Within HSE06, a Mg interstitial (Mg<sub>i</sub>) in ordered In<sub>0.25</sub>Al<sub>0.75</sub>P [P-43m] (ordered alloy, chemical potentials referenced to the elemental phases) (remark: a lower state may be missing; not checked against measurements) is found to have a formation energy with Fermi level in mid gap of 1.12 eV, a most stable charge with Fermi level in mid gap of 2 e, a formation energy with Fermi level at valence band top (charge +2) of -1.28 eV and a formation energy with Fermi level at valence band top (charge +1) of 0.83 eV. Within HSE06, a F–Ca defect pair (F<sub>i</sub>–Ca<sub>Ga</sub>) in GaN (most stable configuration of each charge state) (remark: not checked against measurements) is found to have a relaxation volume (charge -2, Fermi level at the valence band top) of 19.2 Å³, a relaxation volume (charge -2, Fermi level at the conduction band bottom) of 7.0 Å³, a slope of the formation energy with tensile biaxial strain in the (001) plane (charge -2, Fermi level at the valence band top) of -357 meV/%, a slope of the formation energy with tensile strain under uniaxial stress along [100] (charge -2, Fermi level at the valence band top, minimum over orientations) of -130 meV/% and a slope of the formation energy with tensile strain under uniaxial stress along [100] (charge -2, Fermi level at the valence band top, maximum over orientations) of -104 meV/%. An O atom (bonded to H and C, and to Mg of the surface; donating an H bond to O) of intact adsorbed iPrOH on bare MgO(100) (coverage 0.71 per nm²) was studied in r2SCAN on r2SCAN+rVV10 geometries, where its Bader charge of O (ground state) equals -1.25 e, its Bader charge of O (with the core hole, counting its charge) equals -0.81 e and its adsorbate's gain of Bader electrons with the core hole (which overstates the charge transfer) equals 0.15. The reaction Si-O + H2S → Si-SH + H-O of one molecule with one Si-O bond in amorphous organosilica (SiCOH) with a quarter of its siloxane linkages replaced by Si-CH<sub>2</sub>-Si (represented by Si<sub>32</sub>C<sub>16</sub>O<sub>48</sub>H<sub>32</sub>) (at a single Si–O bond (length 1.62 Å) picked for a low-lying product, the Si attacked having 4 O bonded and the O leaving having 2 Si, angled 131° to the bond, molecule beside it, pre-reaction) was studied in r2SCAN+rVV10 (remark: the glass is a bond-switching model), where its distance from the attacked Si to the leaving O equals 1.62 Å, its distance from the attacked Si to the molecule's S equals 5.34 Å, its distance from the molecule's S to the transferred H equals 1.34 Å and its distance from the leaving O to the transferred H equals 5.14 Å. Within r2SCAN, an O atom (bonded to 2 In, 1 Ga and 1 Zn; 3.32 Å from the defect) at an O vacancy holding two H (charge +2; as one H on metal and a hydroxyl; the missing O was bonded to 2 In and 1 Ga; nearest metals Ga at 1.8 Å, In at 2.3 Å, In at 2.4 Å, Zn at 3.4 Å and Zn at 3.7 Å) in amorphous In-Ga-Zn oxide (In:Ga:Zn = 5:1:6) (remark: not checked against measurements; a learned potential made the glass; without the cell's charged background, about 0.2 eV higher per unit of positive charge; with the core hole its sign may differ) is found to have an initial-state O 1s binding-energy shift (relative to its element's mean in the defect-free film) of -0.20 eV and an initial-state O 1s binding-energy shift (relative to the same atom without the defect) of -0.40 eV. Mo incorporated on the Al sublattice (MoAl) in ordered Ga<sub>0.75</sub>Al<sub>0.25</sub>P [P-43m] (ordered alloy, chemical potentials referenced to the elemental phases) was studied in rev-vdW-DF2 with HSE06 band edges (remark: not checked against measurements), where its formation energy with Fermi level in mid gap equals 3.04 eV and its most stable charge with Fermi level in mid gap equals 0.00 e. Within r2SCAN+rVV10, a 4-atom Ru cluster on hydroxylated monoclinic HfO2(-111), with 2.3 terminal OH and 2.3 bridging OH per nm² (lowest heaped or upright form) is found to have a shortest Ru-Ru distance within the cluster of 2.32 Å, a shortest distance to a surface O atom of 2.10 Å, a net Bader charge on the cluster of 0.23 e, a net Hirshfeld spin moment on the cluster of 5.9 μB and an adhesion energy against the free cluster frozen in this shape (positive if bound) of 5.17 eV. Within HSE06, Rh incorporated on the Ga sublattice (RhGa) in ZnGaInO<sub>4</sub> [P2/m] (Ga and Zn ordered in rows, charge 0, spin 1, about Cs symmetry, nucleus: Ga with 5 O at 1.90 to 2.08 Å, 3.07 Å from the atom with the most spin) is found to have a quadrupole coupling eQVzz/h of ⁶⁹Ga of 9.39 MHz, a field-gradient asymmetry η of 0.20, a net spin on the atom (in its Voronoi cell) of -0.002 electrons, a net s spin on the atom (in its PAW sphere) of -0.001 electrons and a net p spin on the atom (in its PAW sphere) of -0.001 electrons.